Computed values

Calculations on RhPdAs [P4/nmm] with SevenNet-l3i5 (machine-learned potential) yield a formation energy of -0.4 eV per atom.
Calculations on K2Li2HfS4 [C2/m] with rev-vdW-DF2 (remark: doubtful: it includes the strain energy of another functional's geometry) yield a formation energy of -1.6 eV per atom.
Calculations on C6H2B2Cl2S4 [P-1] with r2SCAN+D3(BJ) yield a formation energy of -0.3 eV per atom.
With SCAN, we obtain for HfZr4C4P [I4/mmm] (remark: doubtful: it includes the strain energy of another functional's geometry) a formation energy of -1.0 eV per atom.
Calculations on KMn2F7 [Cmmm] with TM (remark: doubtful: it includes the strain energy of another functional's geometry) yield a formation energy of -2.6 eV per atom.
With r2SCAN+D3(BJ), we obtain for PtNb2Se6 [C2/m] a formation energy of -0.8 eV per atom.
Calculations on Hf2VWNi2Si6 [Cm] with DFT (PBEsol) yield a formation energy of -0.5 eV per atom.
Calculations on RhNi6Ag [P4/mmm] with optPBE-vdW (remark: doubtful: it includes the strain energy of another functional's geometry) yield a formation energy of 0.1 eV per atom.
With DFT (PBEsol), we obtain for Cr2AuSe4 [Fd-3m] a formation energy of -0.4 eV per atom.
With r2SCAN meta-GGA, we obtain for Sn7S5Se2 [R-3m] a formation energy of -0.4 eV per atom.
With SCAN+rVV10, we obtain for Tl3ClBr2 [P-3m1] a formation energy of -1.1 eV per atom.
Calculations on CrPd5As [P4/mmm] with PET-OMat-S (machine-learned potential) (remark: not the ground state) yield a formation energy of -0.2 eV per atom.
Calculations on TaCo3 [R-3m] with r2SCAN meta-GGA yield a formation energy of -0.1 eV per atom.
Calculations on Sr2WInO6 [Fm-3m] with DFT (PBEsol) yield a formation energy of -2.4 eV per atom.
With SCAN+rVV10, we obtain for SrNiYTaO6 [F-43m] a formation energy of -3.0 eV per atom.
Calculations on WTi2S6 [P-6m2] with rev-vdW-DF2 yield a formation energy of -1.2 eV per atom.
With HSE06 hybrid DFT, we obtain for ordered In0.625Al0.375P0.5Sb0.5 [R3m] a formation energy of -0.3 eV per atom.
Calculations on Ti3Ir2NiIn2Si [Ama2] with DFT (PBEsol) yield a formation energy of -0.6 eV per atom.
With DFT-LDA, we obtain for In4SnC2Te [P-6m2] (remark: doubtful: it includes the strain energy of another functional's geometry) a formation energy of 0.7 eV per atom.
Calculations on Zr3Fe2Cu [P4/mmm] with TM (remark: doubtful: it includes the strain energy of another functional's geometry) yield a formation energy of -0.2 eV per atom.
Calculations on ordered Hf0.75Ti0.25P [P3m1] with DFT-LDA (remark: doubtful: it includes the strain energy of another functional's geometry) yield a formation energy of -1.4 eV per atom.
Calculations on ReFeGe [P63/mmc] with MACE-MPA-0 (machine-learned potential) yield a formation energy of 0.2 eV per atom.
With optB86b-vdW, we obtain for ordered Rb2Cd0.5Zn0.5Sn [C2/m] (remark: doubtful: it includes the strain energy of another functional's geometry) a formation energy of -0.2 eV per atom.
With TPSS, we obtain for BaSn [Cmcm] (remark: doubtful: it includes the strain energy of another functional's geometry) a formation energy of -0.8 eV per atom.